First-principles data

Task: estimate the r2SCAN result for the C-C pair (CAl–CAl) in α-aluminum(III) oxide (net charge -2 e) (remark: leaves out electrons in basins with no nucleus).
Answer: avg. Bader charge (2 Al sites, 3.5 Å from defect center) 2.51 e